{"compound": "Ag12Sn3Sb", "space_group": "Fmm2, No. 42", "method": "r²SCAN", "remark": "doubtful: it includes the strain energy of another functional's geometry", "formation enthalpy [eV/atom]": 0.03}
{"compound": "PtTa2O6", "space_group": "P42/mnm", "method": "r²SCAN", "formation enthalpy [eV/atom]": -2.29}
{"compound": "Fe2Co2Pd3", "space_group": "R3m, No. 160", "system": "biaxially strained by +2.4% in the (0001) plane", "method": "PBEsol", "atomic volume [Å³ per atom]": 13.1}
{"compound": "Nb3W2Mo4", "space_group": "P-3m1, No. 164", "method": "PBEsol", "C44 [GPa]": 132.3, "Poisson's ratio (Voigt–Reuss–Hill average)": 0.311, "longitudinal wave velocity of the polycrystalline aggregate [km s⁻¹]": 5.864, "S-wave velocity of the polycrystalline material [km s⁻¹]": 3.070, "Θ_D (elastic) [K]": 405.5}
{"compound": "Mn2Pt3Ni3", "space_group": "Cm", "method": "HSE06", "remark": "not the ground state", "calculated electronic band gap [eV]": 0.00}
{"compound": "Hf5NbAl2C4", "space_group": "P3m1", "method": "PBEsol", "calculated density [g/cm3]": 10.28, "average nearest-neighbor distance [Å]": 2.343, "a [Å]": 3.237, "c-axis length [Å]": 19.36, "first-shell ⟨d⟩ at the Hf site [Å]": 2.271}
{"compound": "Pt7Al", "space_group": "Fm-3m, No. 225", "method": "WC", "calculated electronic band gap [eV]": 0.00}
{"compound": "Ti5Ni3", "space_group": "P4/mmm", "system": "+1.2% biaxial strain in the (001) plane", "method": "PBEsol", "DOS within ~0.2 eV of E_F [states/eV per atom]": 1.116, "strain energy per atom [meV/atom]": 1.101, "mean in-plane stress (negative in compression) [GPa]": 1.149}
{"compound": "CrMnSe4", "space_group": "C2/m, No. 12", "method": "optPBE-vdW", "atomic volume [Å³ per atom]": 21.2}
{"compound": "FeRh4ZnSn2", "space_group": "P4/mmm, No. 123", "method": "r²SCAN", "remark": "not the ground state", "lowest zone-center optical phonon frequency (negative if imaginary) [1/cm]": 107.3}
{"compound": "BaAgAl6", "space_group": "P4/mmm, No. 123", "method": "SOGGA", "DOS within ~0.2 eV of E_F [states/eV per atom]": 0.286}
{"compound": "Ti5Zr", "space_group": "Amm2, No. 38", "system": "using the Ti5Nb cell parameters", "method": "vdW-DF2", "DOS within ~0.2 eV of E_F [states/eV per atom]": 1.358}